Compound; Space group; Case; Functional; Remark; Result
decomposition of surface-bound MoO2 to surface-bound MoO and O on Mo(110) already carrying 10.7 O adatoms per nm²; -; supercell area of 1.12 nm²; r²SCAN+rVV10//rev-vdW-DF2; "the same calculation in rev-vdW-DF2 missed its lab check on clean surfaces' barriers; the layer rearranges into a higher form than its reference, and a lower one may exist; the layer has a lower arrangement that the search missed; the barrier may be too high, as the path starts above the reactants' lowest state; the saddle has no imaginary mode on a rigid slab; the barrier may be too low, as DFT didn't follow the whole path"; activation energy (Ea) relative to the adsorbed reactant state 0.81 eV
hexagonal HfRhSn; P-62c, No. 190; r2SCAN-optimized geometry; r²SCAN; -; "areal ballistic conductance for transport normal to the (0001) plane 0.336 ×10¹⁵ S/m²; areal ballistic conductance for transport normal to the (10-10) plane 0.116 ×10¹⁵ S/m²; areal ballistic conductance for transport normal to the (11-20) plane 0.119 ×10¹⁵ S/m²; areal ballistic conductance for transport normal to the (10-11) plane 0.239 ×10¹⁵ S/m²"